Simulation summary

Calculations on PdNiSn₂ [Pmn2₁] with DFT (PBE) yield a N(E) within ~0.2 eV of EF of 0.264 states/eV per atom.
With r2SCAN+rVV10, we obtain for Nb₂WMo₂ [R-3m] a N(E) within ~0.2 eV of EF of 0.492 states/eV per atom.
Calculations on a (001)-oriented surface of CoNiAl₂ [P2₁] (13.7 Å thick) with DFT (PBEsol) yield a N(E) within ~0.2 eV of EF of 0.686 states/eV per atom.
Calculations on NbTiO4 [I-4m2] with DFT (PBE) yield a N(E) within ~0.2 eV of EF of 0.577 states/eV per atom, a spin polarization near the Fermi level of 54.38 % and a highest spin magnetic moment among all atomic sites of 0.286 μ_B.
With PBE+D3(BJ), we obtain for a sheet of MoReS4 [C2/m] (1 layer) a N(E) within ~0.2 eV of EF of 0.505 states/eV per atom.
With PBE+D3(BJ), we obtain for a (110) film of SrHg (about 8 Å thick, with Ba for the outermost Sr) a N(E) within ~0.2 eV of EF of 1.050 states/eV per atom.
With DFT (r2SCAN), we obtain for a film with its surfaces parallel to the (10-10) planes of Ru (thickness ≈ 12 Å) a N(E) within ~0.2 eV of EF of 1.104 states/eV per atom.
With DFT (PBEsol), we obtain for the (10-10) surface of SiC [P63/mmc] (9.9 Å film) a N(E) within ~0.2 eV of EF of 0.432 states/eV per atom.